compound	functional	remark	result
amorphous Hf-Al-O-N (cation ratio Hf:Al = 90:10, N/(N+O) = 0.5)	r2SCAN+rVV10	a learned potential made the glass	mean Born charge (Al) 2.96 e; mean Born charge (Hf) 4.85 e; mean Born charge (N) -3.31 e; mean Born charge (O) -2.67 e
amorphous Si63Y25Al12 oxide	r2SCAN+rVV10	a learned potential made the glass	mean Born charge (Al) 2.73 e; mean Born charge (O) -1.79 e; mean Born charge (Si) 3.22 e; mean Born charge (Y) 3.58 e
amorphous As–Sb–Te (35 at.% As, 12 at.% Sb and 53 at.% Te)	r2SCAN+rVV10	a learned potential made the glass	mean Born charge (As) 0.53 e; mean Born charge (Sb) 3.04 e; mean Born charge (Te) -1.03 e
amorphous Zn79In13Sn8 oxide	r2SCAN+rVV10	a learned potential made the glass	mean Born charge (In) 3.17 e; mean Born charge (O) -2.08 e; mean Born charge (Sn) 3.91 e; mean Born charge (Zn) 2.11 e
amorphous indium hafnium oxide (Hf/(In+Hf) = 0.2)	r2SCAN+rVV10	a learned potential made the glass	mean Born charge (Hf) 4.86 e; mean Born charge (In) 3.29 e; mean Born charge (O) -2.25 e
amorphous Zr66Sr18Al16 oxide	r2SCAN+rVV10	a learned potential made the glass	mean Born charge (Al) 2.95 e; mean Born charge (O) -2.40 e; mean Born charge (Sr) 2.62 e; mean Born charge (Zr) 4.90 e
amorphous BiAlTaOx (Bi:Al:Ta = 61:32:7)	r2SCAN+rVV10	a learned potential made the glass	mean Born charge (Al) 2.89 e; mean Born charge (Bi) 3.89 e; mean Born charge (O) -2.38 e; mean Born charge (Ta) 6.11 e
amorphous Hf-Lu-Al-O-N (cation ratio Hf:Lu:Al = 50:38:12, N/(N+O) = 0.5)	r2SCAN+rVV10	a learned potential made the glass	mean Born charge (Al) 2.77 e; mean Born charge (Hf) 4.52 e; mean Born charge (Lu) 3.63 e; mean Born charge (N) -3.11 e; mean Born charge (O) -2.58 e
amorphous Sb35Ge17Se48	r2SCAN+rVV10	a learned potential made the glass	mean Born charge (Ge) 2.13 e; mean Born charge (Sb) 1.77 e; mean Born charge (Se) -2.07 e
amorphous SiBaOx (Si:Ba = 67:33)	r2SCAN+rVV10	a learned potential made the glass	mean Born charge (Ba) 2.62 e; mean Born charge (O) -1.79 e; mean Born charge (Si) 3.15 e
amorphous Ge–Sb–Se–S (7 at.% Ge, 35 at.% Sb, 8 at.% Se and 50 at.% S)	r2SCAN+rVV10	a learned potential made the glass	mean Born charge (Ge) 2.74 e; mean Born charge (S) -1.95 e; mean Born charge (Sb) 2.63 e; mean Born charge (Se) -1.75 e
amorphous silicon germanium aluminum oxide (Ge/(Si+Ge+Al) = 0.12, Al/(Si+Ge+Al) = 0.1)	r2SCAN+rVV10	a learned potential made the glass	mean Born charge (Al) 2.60 e; mean Born charge (Ge) 3.07 e; mean Born charge (O) -1.61 e; mean Born charge (Si) 3.20 e
amorphous Si90B10 oxynitride with 5% N	r2SCAN+rVV10	a learned potential made the glass	mean Born charge (B) 2.18 e; mean Born charge (N) -1.90 e; mean Born charge (O) -1.63 e; mean Born charge (Si) 3.23 e
amorphous Hf50Zr34Al16 oxynitride with 23% N	r2SCAN+rVV10	a learned potential made the glass	mean Born charge (Al) 2.96 e; mean Born charge (Hf) 4.88 e; mean Born charge (N) -3.15 e; mean Born charge (O) -2.56 e; mean Born charge (Zr) 5.10 e
amorphous Ge–P–Te–Se (42 at.% Ge, 8 at.% P, 19 at.% Te and 31 at.% Se)	r2SCAN+rVV10	a learned potential made the glass	mean Born charge (Ge) 2.20 e; mean Born charge (P) -0.89 e; mean Born charge (Se) -1.96 e; mean Born charge (Te) -1.38 e
amorphous GaSnZnAlOx (Ga:Sn:Zn:Al = 43:42:9:6)	r2SCAN+rVV10	a learned potential made the glass	mean Born charge (Al) 3.00 e; mean Born charge (Ga) 3.02 e; mean Born charge (O) -2.02 e; mean Born charge (Sn) 4.02 e; mean Born charge (Zn) 2.19 e
amorphous Hf69Ta31 oxide	r2SCAN+rVV10	a learned potential made the glass	mean Born charge (Hf) 5.15 e; mean Born charge (O) -2.51 e; mean Born charge (Ta) 6.01 e
amorphous Si:H (48 at.% H, density 2.115 g/cm³)	r2SCAN+rVV10	a learned potential made the glass	mean Born charge (H) -0.61 e; mean Born charge (Si) 0.56 e
amorphous Zr-Y-O-N (cation ratio Zr:Y = 54:46, N/(N+O) = 0.05)	r2SCAN+rVV10	a learned potential made the glass	mean Born charge (N) -3.09 e; mean Born charge (O) -2.53 e; mean Born charge (Y) 3.81 e; mean Born charge (Zr) 4.92 e
amorphous AsSeS (atomic ratio As:Se:S = 40:10:50)	r2SCAN+rVV10	a learned potential made the glass	mean Born charge (As) 1.90 e; mean Born charge (S) -1.31 e; mean Born charge (Se) -1.03 e
amorphous SiAlBaOx (Si:Al:Ba = 59:24:17)	r2SCAN+rVV10	a learned potential made the glass	mean Born charge (Al) 2.68 e; mean Born charge (Ba) 2.61 e; mean Born charge (O) -1.71 e; mean Born charge (Si) 3.11 e
amorphous AlNaPSiOx (Al:Na:P:Si = 54:25:11:10)	r2SCAN+rVV10	a learned potential made the glass	mean Born charge (Al) 2.61 e; mean Born charge (Na) 1.10 e; mean Born charge (O) -1.67 e; mean Born charge (P) 3.36 e; mean Born charge (Si) 3.07 e
amorphous HfSrSiZrOx (Hf:Sr:Si:Zr = 52:19:18:11)	r2SCAN+rVV10	a learned potential made the glass	mean Born charge (Hf) 4.66 e; mean Born charge (O) -2.24 e; mean Born charge (Si) 3.33 e; mean Born charge (Sr) 2.60 e; mean Born charge (Zr) 4.83 e
amorphous Si–S (42 at.% Si and 58 at.% S)	r2SCAN+rVV10	a learned potential made the glass	mean Born charge (S) -1.28 e; mean Born charge (Si) 1.77 e
amorphous AlHfZrOx (Al:Hf:Zr = 39:37:24)	r2SCAN+rVV10	a learned potential made the glass	mean Born charge (Al) 3.02 e; mean Born charge (Hf) 4.88 e; mean Born charge (O) -2.31 e; mean Born charge (Zr) 4.93 e
amorphous Sn-In-Ga-O (cation ratio Sn:In:Ga = 60:26:14)	r2SCAN+rVV10	a learned potential made the glass	mean Born charge (Ga) 3.06 e; mean Born charge (In) 3.37 e; mean Born charge (O) -2.10 e; mean Born charge (Sn) 4.08 e
amorphous ZnGaInAlOx (Zn:Ga:In:Al = 33:30:23:14)	r2SCAN+rVV10	a learned potential made the glass	mean Born charge (Al) 2.73 e; mean Born charge (Ga) 2.83 e; mean Born charge (In) 3.17 e; mean Born charge (O) -2.00 e; mean Born charge (Zn) 2.12 e
amorphous zirconium barium oxide (Ba/(Zr+Ba) = 0.19)	r2SCAN+rVV10	a learned potential made the glass	mean Born charge (Ba) 2.86 e; mean Born charge (O) -2.54 e; mean Born charge (Zr) 5.00 e
amorphous TaHfSrZrOx (Ta:Hf:Sr:Zr = 42:30:15:13)	r2SCAN+rVV10	a learned potential made the glass	mean Born charge (Hf) 4.96 e; mean Born charge (O) -2.40 e; mean Born charge (Sr) 2.72 e; mean Born charge (Ta) 5.67 e; mean Born charge (Zr) 5.13 e
amorphous titanium lead oxide (Pb/(Ti+Pb) = 0.21)	r2SCAN+rVV10	a learned potential made the glass	mean Born charge (O) -2.66 e; mean Born charge (Pb) 3.43 e; mean Born charge (Ti) 5.11 e
amorphous Si0.548N0.452:H (38 at.% H, density 1.779 g/cm³)	r2SCAN+rVV10	a learned potential made the glass	mean Born charge (H) -0.42 e; mean Born charge (N) -2.28 e; mean Born charge (Si) 2.34 e
amorphous Hf-Si-O-N (cation ratio Hf:Si = 65:35, N/(N+O) = 0.5)	r2SCAN+rVV10	a learned potential made the glass	mean Born charge (Hf) 4.74 e; mean Born charge (N) -2.93 e; mean Born charge (O) -2.42 e; mean Born charge (Si) 3.42 e